| Crystal | Space group | Case | Theory | Remark | Result |
|---|---|---|---|---|---|
| beta-Ga2O3 | - | Ca on the Ga site adjacent to C on the O site | PBE0 | - | Eb for (C_O-Ca_Ga)^{0} formed from C_O^{+} + Ca_Ga^{-} (energy released on pairing) 0.77 eV; Eb for (C_O-Ca_Ga)^{2-} formed from C_O^{-} + Ca_Ga^{-} (energy released on pairing) -1.01 eV |
| AlAs | - | C on the As site adjacent to Be on the Al site | r2SCAN meta-GGA | - | Eb for (Be_Al-C_As)^{2-} formed from Be_Al^{-} + C_As^{-} (energy released on pairing) -0.77 eV |
| ferroelectric orthorhombic HfO2 | - | Si on the Hf site adjacent to Mg on the Hf site | HSE06 hybrid DFT | the host may rearrange around Mg_Hf–Si_Hf(0); the host may rearrange around Mg_Hf(0) | Eb for (Mg_Hf-Si_Hf)^{0} formed from Mg_Hf^{0} + Si_Hf^{0} (energy released on pairing) 1.66 eV |
| ZnO | - | O vacancy adjacent to F on the O site | HSE06 hybrid DFT | - | Eb for (F_O-V_O)^{3+} formed from F_O^{+} + V_O^{2+} (energy released on pairing) -0.82 eV; Eb for (F_O-V_O)^{+} formed from F_O^{+} + V_O^{0} (energy released on pairing) 0.06 eV |
| α-Al2O3 | R-3c | Si on the Al site adjacent to Cl on the O site | PBE0 | some electrons of Si_Al(-2) may be the host's own | Eb for (Cl_O-Si_Al)^{-} formed from Cl_O^{+} + Si_Al^{2-} (energy released on pairing) 2.00 eV |
| Si | - | substitutional P impurity adjacent to a substitutional Al impurity | r2SCAN meta-GGA | - | Eb for (Al_Si-P_Si)^{0} formed from Al_Si^{-} + P_Si^{+} (energy released on pairing) 0.87 eV |
| AlN | - | N vacancy adjacent to O on the N site | PBE0 | O_N–v_N(+4) may not be converged | Eb for (O_N-V_N)^{4+} formed from O_N^{+} + V_N^{3+} (energy released on pairing) -1.35 eV |
| wurtzite GaN | P63mc | F on N's site next to Mg on Ga's site | HSE06 hybrid DFT | - | Eb for EF at the VBM (energy released on pairing) 1.36 eV; Eb for EF at midgap (energy released on pairing) 1.49 eV; Eb for EF at the CBM (energy released on pairing) 0.75 eV; Eb for neutral pair from neutral constituents (energy released on pairing) 3.53 eV |
| hafnon (HfSiO4) | - | Y on the Hf site adjacent to antisite Si on the Hf sublattice | HSE06 hybrid DFT | - | Eb for (Si_Hf-Y_Hf)^{0} formed from Si_Hf^{+} + Y_Hf^{-} (energy released on pairing) 0.64 eV; Eb for (Si_Hf-Y_Hf)^{-} formed from Si_Hf^{0} + Y_Hf^{-} (energy released on pairing) 0.11 eV; Eb for (Si_Hf-Y_Hf)^{2-} formed from Si_Hf^{-} + Y_Hf^{-} (energy released on pairing) 0.07 eV; Eb for (Si_Hf-Y_Hf)^{3-} formed from Si_Hf^{2-} + Y_Hf^{-} (energy released on pairing) -0.39 eV |
| 4H-SiC | - | H interstitial defect adjacent to the C vacancy | r2SCAN meta-GGA | - | Eb for (V_C-H_i)^{3+} formed from V_C^{2+} + H_i^{+} (energy released on pairing) 0.84 eV; Eb for (V_C-H_i)^{+} formed from V_C^{0} + H_i^{+} (energy released on pairing) 2.70 eV; Eb for (V_C-H_i)^{0} formed from V_C^{+} + H_i^{-} (energy released on pairing) 2.41 eV; Eb for (V_C-H_i)^{-} formed from V_C^{0} + H_i^{-} (energy released on pairing) 1.63 eV |
| α-quartz SiO2 | - | Ga on the Si site adjacent to As on the Si site | HSE06 hybrid DFT | - | Eb for (As_Si-Ga_Si)^{+} formed from As_Si^{+} + Ga_Si^{0} (energy released on pairing) 0.48 eV; Eb for (As_Si-Ga_Si)^{0} formed from As_Si^{+} + Ga_Si^{-} (energy released on pairing) 1.38 eV; Eb for (As_Si-Ga_Si)^{2-} formed from As_Si^{-} + Ga_Si^{-} (energy released on pairing) -0.84 eV |
| zinc-blende GaAs | F-43m | N on As's site next to S on As's site | HSE06 hybrid DFT | the host may rearrange around N_As–S_As(-1) | Eb for (N_As-S_As)^{-} formed from N_As^{0} + S_As^{+} + 2 e⁻ (energy released on pairing) 0.10 eV |